DFT results

1. non-crystalline In₂O₃, In atom (bonded to 6 O; 2.94 Å from the defect) at interstitial H (charge +1; as a hydroxyl; nearest metals In at 2.9 Å, In at 2.9 Å, In at 2.9 Å, In at 3.1 Å and In at 3.1 Å): LAK on r²SCAN geometries (remark: such values missed their lab check, which had only other elements; a learned potential made the glass) ¹¹⁵In NQCC (C_Q) -246 MHz
2. the gas-phase reaction SbEt3 + H2O → SbEt2(OH) + C2H6: r²SCAN-D4//PBE0-D3(BJ) (remark: not checked against measurements; the barrier from the reactants' complex may be much higher) enthalpy of activation at 298 K (one step, relative to separated reactants) 160.8 kJ/mol
3. ligand redistribution AlF₃(g) + AlI₃(g) → AlF₂I(g) + AlFI₂(g): CCSD(T)//ωB97X-D3(BJ) (remark: not checked against measurements) enthalpy change from reactants to products at 298 K 5.3 kJ/mol
4. gas-phase reaction Zr(OEt)4 → Zr(OH)(OEt)3 + C2H4: transition-state theory on ωB97M-V//PBE0-D3(BJ) (remark: not checked against measurements) log10(k∞/s⁻¹) at 200 °C -16.5, log10(k∞/s⁻¹) at 300 °C -11.0, log10(k∞/s⁻¹) at 400 °C -7.2
5. bare (110) face of tungsten, (dimethylamino)trimethylsilane adsorbed, 1.13 nm² cell: transition-state theory on rev-vdW-DF2//r²SCAN+rVV10 (remark: this method missed its lab check on desorption) activation energy for molecular desorption from the Arrhenius equation at 250 °C 1.06 eV, log10 k_des (k_des in s⁻¹) for desorption of the intact molecule at 150 °C 6.4, log10 k_des (k_des in s⁻¹) for desorption of the intact molecule at 250 °C 8.8, log10 k_des (k_des in s⁻¹) for desorption of the intact molecule at 350 °C 10.5, log10 k_des (k_des in s⁻¹) for desorption of the intact molecule at 450 °C 11.6
6. near-interfacial V_O defect with one N atom added, a-Al₂O₃ on a-InGa₃Zn₂O₈, 0.8 Å into the amorphous InGa3Zn2O8 from interface 2: TASK (remark: one site in one model; the same calculation in HSE06 missed its lab check) defect level (+1/-1) above EV of a-InGa₃Zn₂O₈ 1.34 eV
7. Σ61 (954)[-111] symmetric tilt grain boundary in bcc Mo: DFT-r2SCAN minimum Mo-Mo distance 2.49 Å
8. clean m-HfO₂(-111), C atom (bonded to 3 H and C; one of 2 alike) of intact adsorbed iPrOH, coverage 0.76 per nm²: PBEsol ΔSCF on r²SCAN+rVV10 geometries (remark: its lab check passed, but had no case like this) C 1s core ionization energy (relative to the vacuum level of the surface with no adsorbate, calibrated using one experimental peak) 290.34 eV
9. loss of one I atom from adsorbed SiFI₂ to the surface, forming SiFI* and I*, on Si-terminated Mo₃Si(110): r²SCAN+rVV10//rev-vdW-DF2 (remark: not checked against measurements) reaction energy with each species adsorbed separately 0.11 eV
10. wurtzite CdSe in P6₃mc, Cr_Cd: r²SCAN+rVV10 number of singly occupied orbitals in the +2 charge state 2, number of singly occupied orbitals in the +1 charge state 3, number of singly occupied orbitals in the 0 charge state 4, local magnetic moment on the Cr atom in charge state +2, within its PAW sphere 2.38 μB, local magnetic moment on the Cr atom in charge state +1, within its PAW sphere 2.89 μB, local magnetic moment on the Cr atom in charge state 0, within its PAW sphere 3.37 μB
11. perovskite CdSnO3, stress-free, space group Pnma, pseudocubic axes a ≤ b ≤ c, single domain at 0 K and fixed strain: r²SCAN+rVV10 with PBEsol's Born charges and ε∞ smallest eigenvalue of the static dielectric tensor 14.8, intermediate principal static relative permittivity 15.6, largest principal static dielectric constant 44.1
12. tetragonal SrTiO₃, Cu_Ti, charge -1, spin 1, about C1 symmetry, nucleus: Ti with 6 O at 1.87 to 2.04 Å, 3.85 Å from the atom with the most spin, mean of 3 alike: DFT-HSE06 (remark: not checked against measurements; some of the distortion may be the host's own) ⁴⁷Ti QCC 3.36 MHz, quadrupole asymmetry parameter 0.31
13. amorphous InGaZnO_x (In/Ga/Zn molar ratio 2/1/2), In atom (neighbours O at 2.03, 2.19, 2.23, 2.33 and 2.42 Å; H at 1.88 Å; nearest metal Ga at 2.96 Å; 1.88 Å from the defect) at an O vacancy holding one H (charge -1; as H on metal; the missing O was bonded to 3 In and 1 Ga; nearest metals Ga at 1.6 Å, In at 2.2 Å, In at 2.4 Å, In at 2.5 Å and Ga at 3.4 Å): LAK ΔSCF on r²SCAN geometries (remark: not checked against measurements; a learned potential made the glass; the structure isn't a minimum in HSE06; it may ionize in a larger cell; metals trap two of the electrons, and in HSE06 such forms are almost never as stable as charge +1; without the cell's charged background, about 0.2 eV higher per unit of positive charge) In 3d XPS binding energy shift vs. the mean over In atoms in the defect-free film -0.10 eV
14. Zn-Nb co-doped wurtzite GaN with 8.33% Zn and 4.17% Nb on the cation sites, stress-free, one quasi-random Ga42Zn4Nb2N48 cell: r²SCAN+rVV10 volume per cation 22.95 Å³, axial ratio c/a 1.625, mean dimensionless internal parameter, u 0.3771
15. low-density amorphous InGaZnO₄ (4.75 g/cm³), 6 O atoms (those within 4 Å of the defect) at interstitial H (charge -1; as H on metal; nearest metals Ga at 1.5 Å, Ga at 3.6 Å, Ga at 3.6 Å and Zn at 3.9 Å): DFT-r2SCAN (remark: not checked against measurements; a learned potential made the glass; usually not the lowest form at this charge; without the cell's charged background, about 0.2 eV higher per unit of positive charge) average initial-state O 1s core-level binding energy shift relative to the same atoms in the defect-free structure -0.24 eV
16. gas-phase dissociative ionization e⁻ + ZrCp2Cl → ZrCpCl⁺ + Cp + 2 e⁻: PBE0-D3(BJ)//ωB97X-D3(BJ) (remark: not checked against measurements) thermochemical reaction threshold ΔE(0 K) 10.72 eV
17. Si₂Ge≡Si• defect at a HfO₂/SiO₂ dielectric on Si₀.₅Ge₀.₅(001) pseudomorphic to Si, 0.6 Å into the Si0.5Ge0.5 from interface 4, the lower (001) face of Si0.5Ge0.5 against SiO2, Fermi level at the VBM of Si0.5Ge0.5, against H2 molecules: DFT-HSE06 (remark: one site in one model; not checked against measurements) formation energy relative to the H-passivated site (q = +1) 1.40 eV, formation energy relative to the H-passivated site (q = 0) 1.03 eV, formation energy relative to the H-passivated site (q = -1) 1.32 eV
18. gas-phase reaction ZrCl3(acac) → ZrCl2(acac) + Cl, acac: acetylacetonato: PBE0-D3(BJ) interatomic distance from zirconium to the chlorine atom of the leaving ligand in the reactant 2.369 Å, total Wiberg-Mayer bond index to the leaving ligand 0.94, relaxed force constant of the dissociating bond 206 N/m, Bader fragment charge of the leaving ligand before dissociation -0.65 e, ΔE_elec for dissociation into unrelaxed fragments 510 kJ/mol
19. HfSiO4 in I41/amd, N on O's site next to a vacancy of O, charge 0, spin 1/2, about Cs symmetry, nucleus: Si with 4 O at 1.63 to 1.65 Å, 5.5 Å from the atom with the most spin: DD-PBE0 on HSE06 geometries (remark: this charge is never the stable one; the isotropic part lacks core polarization) Si-29 contact hyperfine constant -11.6 MHz, axial component b of the ²⁹Si hyperfine tensor (A∥ = a + 2b) -0.51 MHz
20. gas-phase dissociative electron attachment e⁻ + SiHMeCl → SiMeCl⁻ + H: r²SCAN-D4//ωB97X-D3(BJ) (remark: not checked against measurements) thermochemical reaction threshold ΔE(0 K) 1.64 eV
21. diamond cubic Si in Fd-3m, Mg on Si's site, charge +1, spin 3/2, about Td symmetry, nucleus: Mg with 4 Si at 2.59 to 2.62 Å, part of the defect and with the most spin: PBEsol on HSE06 geometries (remark: a mean over unlike nuclei or directions) magnesium-25 quadrupole coupling constant eQV_zz/h 0.00 MHz, ∫(ρ↑ − ρ↓) dV over the atom's Voronoi cell 0.243 electrons
22. Hf₀.₅Zr₀.₅O₂ on Si(001) with a SiO₂ interlayer, interface 4, the lower (001) face of Si against SiO2: TASK (remark: one small model of the interface; the same calculation in HSE06 missed its lab check) VBO (VBM of Si minus VBM of amorphous SiO₂) 3.57 eV, conduction band edge offset between Si and amorphous SiO₂ (positive when the Si edge is lower) 3.93 eV
23. a-C:H with a hydrogen content of 36 at.% (simulation cell C₉₆H₅₄), one HF molecule: r²SCAN on r²SCAN+rVV10 geometries (remark: not checked against measurements; the glass is a bond-switching model) median activation energy of permeability for 5 model cells (peak of the lowest-barrier path across the glass, gas-phase reference) 0.80 eV, median diffusion activation energy ED (5 cells, maximum along the most favourable pathway through the glass, measured from the most stable site) 1.15 eV
24. regular Al-O bond near the interface of Al2O3 on Al0.25Ga0.75N(0001), 1.6 Å into the amorphous Al2O3 from interface 1, the Ga face, (0001), of Al0.25Ga0.75N against Al2O3, total charge 0, reaction: among the atoms of Al-O + HF, a step that breaks O-Al, Al-F, O-H and Al-F and forms O-H, O-Al, Al-F and Al-F: DFT-r2SCAN (remark: one path at one site in one model; a more direct path may be much lower; not checked against measurements) barrier for the forward reaction 2.48 eV, reverse reaction barrier 0.32 eV